Calculated properties

## anti-rutile dititanium nitride, biaxially strained by -2% in the (110) plane
MACE-MPA-0 (machine-learned potential) results
remark: without LO-TO splitting
highest phonon wavenumber at q = 0 (without LO–TO splitting): 612 cm^-1